First-principles data

compound  space group  system  functional  remark  result
hexagonal Y<sub>10</sub>Ga<sub>3</sub>As<sub>3</sub>  P-62m  Hf<sub>Y</sub> center (8-fold site), 5% Hf  optB88-vdW  -  electronic density of states near the Fermi level (within about 0.4 eV) 0.783 states/eV per atom
Pd6Cu2B  Fm-3m  Ni substituting for Pd, 1 in 24  r2SCAN meta-GGA  doubtful  electronic density of states near the Fermi level (within about 0.4 eV) 0.587 states/eV per atom
MgPtNiAl  F-43m  -  r2SCAN+rVV10  -  V/N 13.6 A^3/atom
trigonal CdZn<sub>2</sub>STe<sub>2</sub>(11-20)  P3m1  8.5 Å film  mBEEF  -  ionization potential 5.90 eV
monoclinic FeSbSe(001)  P2<sub>1</sub>/c  11.3 Å film  DFT (PBEsol)  doubtful  surface energy γ 1.06 J/m²
hexagonal CrRu<sub>3</sub>  P6<sub>3</sub>/mmc  -  HSE06 hybrid DFT  -  electronic density of states near the Fermi level (within about 0.4 eV) 0.817 states/eV per atom; Hill-averaged shear modulus G<sub>H</sub> 182.6 GPa; isotropic Young's modulus in the Voigt–Reuss–Hill (VRH) scheme 465.2 GPa; C11 560.6 GPa; C12 202.4 GPa; C13 232.2 GPa
tetragonal La<sub>5</sub>RuTe<sub>4</sub>(001)  I4/m  6.4 Å film  r2SCAN meta-GGA  -  electronic density of states near the Fermi level (within about 0.2 eV) 0.810 states/eV per atom
trigonal MgZn<sub>2</sub>O<sub>3</sub>  P-3m1  -  TM  doubtful: it includes the strain energy of another functional's geometry  E<sub>f</sub> -1.89 eV per atom
scheelite lutetium orthovanadate  -  Bi<sub>Lu</sub> center, 1 in 8  HSE06 hybrid DFT  -  substitutional energy 6.84 eV
orthorhombic IrCu<sub>2</sub>Al<sub>4</sub>  Cmmm  Ag<sub>Cu</sub> center, 25% Ag  vdW-DF3-opt2  -  electronic density of states near the Fermi level (within about 0.4 eV) 0.233 states/eV per atom
tetragonal NbIr<sub>8</sub>(110)  I4/mmm  17.4 Å film  PET-OMAD-S (machine-learned potential)  -  surface energy γ 2.79 J/m²
monoclinic Al<sub>7</sub>N<sub>2</sub>As<sub>5</sub>  Cm  Se<sub>As</sub> center (site 3 of 3), 1 in 10  r2SCAN meta-GGA  -  lattice parameter a 6.376 Å; b 26.75 Å; cell length c 3.744 Å; ⟨d⟩ from the doped site to its 4 NNs 2.534 Å; volume change per atom 0.099 %
orthorhombic BiGaO<sub>3</sub>(001)  Pcca  14.9 Å film  HSE06 hybrid DFT  -  calculated minimum direct energy gap 3.008 eV
MnP-type vanadium monosulfide(010)  -  9.5 Å film  r2SCAN meta-GGA  -  electronic density of states near the Fermi level (within about 0.2 eV) 0.847 states/eV per atom
CoPt<sub>3</sub>Ni<sub>3</sub>  -  (010)-oriented film, about 7 Å thick (on the ordered crystal's own axes)  HSE06 hybrid DFT  -  magnetization M 0.85 μB/atom
orthorhombic Sc<sub>2</sub>InN<sub>3</sub>  Pmmm  -  HSE06 hybrid DFT  -  calculated largest eigenvalue gap in the neighborhood of the Fermi level 1.756 eV; calculated energy of the lowest unoccupied state relative to the highest occupied state 1.756 eV
tetragonal PbSn<sub>4</sub>STe<sub>4</sub>  I4/mmm  -  PET-OMAD-S (machine-learned potential)  -  E<sub>f</sub> -0.33 eV per atom
GdCu5  F-43m  Mn substituting for Cu (6-fold site), 1 in 20  PET-OMat-S (machine-learned potential)  -  substitutional energy 0.73 eV
cubic Ba<sub>2</sub>ZrTiO<sub>6</sub>  Fm-3m  La<sub>Zr</sub> center, 1 in 4  DFT (PBEsol)  doubtful  M<sub>tot</sub> per cell 0.993 Bohr magnetons
KCuH2  C2/m  (110) surface, 16.6 Å film  DFT (PBEsol)  -  calculated minimum direct energy gap 1.731 eV
Th2S2SeH2  -  Te substituting for Se in a sheet, 1 in 4  DFT (PBEsol)  -  substitutional energy 0.99 eV
monoclinic Nb<sub>2</sub>WSe<sub>6</sub>  C2/m  -  r2SCAN+D3(BJ)  -  electronic density of states near the Fermi level (within about 0.4 eV) 0.316 states/eV per atom
trigonal Ca<sub>2</sub>Pd<sub>6</sub>Sn(0001)  P-3m1  17.9 Å film  DFT-LDA  -  vacuum work function 5.00 eV
La3Si2C2  I4/mmm  (100) surface, 3.8 Å film  HSE06 hybrid DFT  -  vacuum work function 2.33 eV